We ran harmonic transition-state theory on rev-vdW-DF2 on the reaction CH3NHC* → CH3NC* + H* on Ir(111) (remark: this method missed its lab check on barriers) and found that its log10(k_f/s⁻¹) at 200 °C is 0.2, its log10(k_f/s⁻¹) at 300 °C is 2.2, its log10(k_f/s⁻¹) at 400 °C is 3.7 and its log10(k_rev/s⁻¹) at 300 °C, per site at unit coverages is 3.7.